When a wurtzite Al₀.₆₇Sc₀.₃₃N(0001) film sandwiched between Ti-terminated TiN(111) electrodes under short-circuit conditions (8 cation planes thick, ordered alloy with zigzag chains of the rarer cation, rock-salt TiN strained to fit the film, abrupt single-domain model, with 1/3 N removed for each outermost cation at its top interface, polarized toward the top interface) is calculated with LDA on r2SCAN+rVV10 geometries (remark: not checked against measurements; the electrode is strained by up to 5.6%; includes any change in the interface's reconstruction), the energy change from the stoichiometric interface (relative to N2 at 0 K, uncorrected) is 3.44 eV per N removed.

When a w-Al₀.₆₇Sc₀.₃₃N(0001) capacitor (Pt(111) electrodes, shorted, V = 0) (8 cation planes thick, ordered alloy with zigzag chains of the rarer cation, fcc Pt strained to fit the film, abrupt single-domain model, with 1/3 N removed for each outermost cation at its top interface, polarized away from the top interface) is calculated with PBEsol with a finer k-mesh on r2SCAN+rVV10 geometries (remark: not checked against measurements; includes any change in the interface's reconstruction), the energy change from the stoichiometric interface (relative to N2 at 0 K, uncorrected) is 1.09 eV per N removed.

When a w-Al₀.₆₇Sc₀.₃₃N(0001) capacitor (Al(111) electrodes, shorted, V = 0) (8 cation planes thick, ordered alloy with zigzag chains of the rarer cation, fcc Al strained to fit the film, abrupt single-domain model, with 1/3 N removed for each outermost cation at its top interface, polarized toward the top interface) is calculated with PBEsol on r2SCAN+rVV10 geometries (remark: not checked against measurements; an electrode reconstructed; an electrode reconstructed in the reference capacitor; includes any change in the interface's reconstruction), the energy change from the stoichiometric interface (relative to N2 at 0 K, uncorrected) is 3.64 eV per N removed.